{"compound": "Fe15Si", "space_group": "Pm-3m, cubic", "method": "r2SCAN meta-GGA", "unscreened plasma energy of free electrons [eV]": 4.56, "lowest plasmon [eV]": 17.32, "plasmonic quality −ε1/ε2 at 633 nm": 0.11, "sunlight absorbed by an opaque piece [%]": 38, "daylight through a 10 nm film [%]": 25, "mean interband ε2 from 800 to 2500 nm": 41}
{"compound": "La2NiRh2Si3", "space_group": "Amm2, orthorhombic", "method": "r2SCAN meta-GGA", "mean Bader basin volume (La) [Å³]": 20.8, "mean Bader basin volume (Ni) [Å³]": 17.7, "mean Bader basin volume (Rh) [Å³]": 19.1, "mean Bader basin volume (Si) [Å³]": 16.8}
{"compound": "SrNi2S3", "space_group": "P4_12_12, tetragonal", "method": "r2SCAN meta-GGA", "mean Bader charge (Sr) [e]": 1.56, "mean Bader charge (Ni) [e]": 0.50, "mean Bader charge (S) [e]": -0.86}
{"compound": "SrNb3S6", "space_group": "P6_3/mcm, hexagonal", "method": "r2SCAN meta-GGA", "elastic constant (C11) [GPa]": 157, "elastic constant (C12) [GPa]": 43.3, "elastic constant (C13) [GPa]": 26.0, "elastic constant (C33) [GPa]": 104, "elastic constant (C44) [GPa]": 23.9}